{"formula": "(101) surface of α-cristobalite SiO2 with 4.9 Q³ silanols/nm²", "case": "band of the O-H stretch of weakly hydrogen-bonded OH bonded to Si (the higher in wavenumber of 2 such; one mode per cell) at the reacting site after the step O-SiMe3* + MoO2Cl2 → O-MoO2Cl* + SiMe3Cl (earlier: SiMe3(NMe2) binds at O-H and loses NMe2 as HNMe2), 1.6 nm² cell", "xc": "rev-vdW-DF2", "remark": "not checked against measurements; the product may have lower forms", "infrared intensity (per cell, field normal to the surface) [km/mol]": 1.0}